[Tersoff (force field)] Ge5Si3 (space group Cm), -3% uniaxial strain along [010], other dimensions held: energy relative to the unstrained cell = 10.14 meV/atom, uniaxial stress, positive in tension = -5.060 GPa
[SevenNet-l3i5+D3(BJ) (machine-learned potential)] Cd3In2SnO8 (space group Cm), +1.6% biaxial strain in the (010) plane, other dimensions held: energy relative to the unstrained cell = 5.346 meV/atom, mean in-plane stress, positive in tension = 3.428 GPa
[MACE-MPA-0 (machine-learned potential)] La₃YO₆ (space group R3̄, rhombohedral), -3% equibiaxial strain in (0001): energy relative to the unstrained cell = 14.95 meV/atom, mean in-plane stress, positive in tension = -4.561 GPa
[DFT-PBEsol] c-BP, uniaxial strain ∥ [111]: -1.5%: energy relative to the unstrained cell = 3.414 meV/atom, uniaxial stress, positive in tension = -6.308 GPa
[GFN1-xTB (tight binding)] Ti2VCN2 (space group P-3m1), -1.6% uniaxial strain along [0001]: energy relative to the unstrained cell = 2.061 meV/atom, uniaxial stress, positive in tension = -4.917 GPa
[MACE-MPA-0+D3(BJ) (machine-learned potential)] orthorhombic Sb2Se3 (space group Pnma), +3% biaxial strain in the (100) plane, other dimensions held: energy relative to the unstrained cell = 10.61 meV/atom, mean in-plane stress, positive in tension = 1.945 GPa
[Tersoff (force field)] GeSi₅ (space group P3m1, trigonal), +0.75% equibiaxial strain in (0001): energy relative to the unstrained cell = 1.486 meV/atom, mean in-plane stress, positive in tension = 1.540 GPa
[CHGNet 0.3.0 (machine-learned potential)] ordered In₀.₂Al₀.₂Ga₀.₆Sb (space group Pm, monoclinic), uniaxial ε_[001] = +3%, ε⊥ = 0: energy relative to the unstrained cell = 3.896 meV/atom, uniaxial stress, positive in tension = 1.288 GPa
[rigid-ion Morse (force field)] ordered Mg₀.₇₅Zn₀.₂₅O (space group Pm3̄m, cubic), -1% equibiaxial strain in (001): energy relative to the unstrained cell = 2.015 meV/atom, mean in-plane stress, positive in tension = -3.530 GPa
[PET-OMat-S (machine-learned potential)] ordered CdS₀.₂Te₀.₈ (space group R3m, rhombohedral), uniaxial ε_[112̄0] = +1.6%, ε⊥ = 0: energy relative to the unstrained cell = 1.559 meV/atom, uniaxial stress, positive in tension = 0.897 GPa
[SevenNet-0 (machine-learned potential)] ordered Mg₀.₂₅Cd₀.₂₅Zn₀.₅O (space group R3m, rhombohedral), -0.75% equibiaxial strain in (0001): energy relative to the unstrained cell = 0.886 meV/atom, mean in-plane stress, positive in tension = -1.415 GPa
[DFT-PBEsol] ordered Ge₀.₂₅Si₀.₇₅O₂ (space group C2, monoclinic), -1.6% equibiaxial strain in (100): energy relative to the unstrained cell = 1.528 meV/atom, mean in-plane stress, positive in tension = -0.663 GPa